Compound & Space group & Functional & Result \\
\hline
BaSrAg$_2$Zn$_2$ & P$\bar{3}$m1 & r²SCAN & Zn quadrupolar coupling magnitude 19.0 MHz; highest zero-field quadrupole resonance frequency of the Zn nuclei 5.70 MHz \\
Zn$_2$Ga$_3$Al & Cmmm & r²SCAN & imaginary dielectric function ε$_2$ (interband only) at 0.5 eV 48; imaginary dielectric function ε$_2$ (interband only) at 0.75 eV 19; imaginary dielectric function ε$_2$ (interband only) at 1 eV 34; imaginary dielectric function ε$_2$ (interband only) at 1.25 eV 43; imaginary dielectric function ε$_2$ (interband only) at 1.5 eV 36; imaginary dielectric function ε$_2$ (interband only) at 2 eV 23 \\
C$_{26}$H$_{26}$Br$_2$O$_2$P$_2$ & P$\bar{1}$ & r2SCAN+rVV10 & ΔH$_f$ -0.15 eV atom⁻¹ \\
In3ThI7 (indium thorium iodide) & Cm & r2SCAN+rVV10 & hull distance 55 meV atom⁻¹; cohesive energy 3.09 eV atom⁻¹; calculated density 5.20 g/cm^3; E$_{form}$ (SOC) -0.850 eV atom⁻¹ \\
CoRuIr$_3$ & C2/m & r²SCAN & shortest Co–Ir distance 2.56 Å; shortest Ru–Ir distance 2.64 Å \\
Cs$_2$Pd$_2$Au & R$\bar{3}$m & r2SCAN+rVV10 & average QTAIM atomic volume of Cs 64.0 Å3; average QTAIM atomic volume of Pd 22.2 Å3; average QTAIM atomic volume of Au 27.4 Å3 \\
Y$_2$CoRh & P4/mmm & r²SCAN & Y-4d N(E$_F$) per eV per Y atom 0.29; Co-3d N(E$_F$) per eV per Co atom 0.19; Rh-4d N(E$_F$) per eV per Rh atom 0.32 \\
Ti6FeSn2 & P-62m & r²SCAN & Ti-3d N(E$_F$) per eV per Ti atom 0.71; Fe-3d N(E$_F$) per eV per Fe atom 0.54; Sn-5s N(E$_F$) per eV per Sn atom 0.006; Sn-5p N(E$_F$) per eV per Sn atom 0.10 \\
SrFe2F6 & C2/m & r2SCAN+U & site-resolved magnetic moment (Fe) 3.45 μ_B \\
Pa$_2$S$_5$ & C2/c & r²SCAN & calculated energy gap 0.51 eV \\
CaMg5Ag2 & Immm & r²SCAN & shortest Mg–Ag distance 2.75 Å; shortest Ca–Ag distance 3.23 Å \\
MgCrB$_4$ & Immm & r²SCAN & calculated energy gap 0.00 eV \\
EuCoGe$_3$ & I4mm & r²SCAN & germanium 4s occupation number per atom 1.4; barycentre of the filled part of the Ge 4s band referenced to the Fermi energy -8.47 eV; germanium 4p occupation number per atom 2.6; barycentre of the filled part of the Ge 4p band referenced to the Fermi energy -3.29 eV \\
Na2TlTiBr6 & P1 & r2SCAN+U+rVV10 & ΔH$_f$ -1.44 eV atom⁻¹ \\
Mo$_3$Mn & Cmmm & r²SCAN & ΔH$_f$ 0.07 eV atom⁻¹ \\
La$_2$Rh$_3$AgAs$_4$ & P$\bar{4}$m2 & r²SCAN & elastic modulus c$_{11}$ 184 GPa; elastic modulus c$_{12}$ 88.1 GPa; elastic modulus c$_{13}$ 101 GPa; elastic modulus c$_{33}$ 184 GPa; elastic modulus c$_{44}$ 55.3 GPa; elastic modulus c$_{66}$ 35.9 GPa \\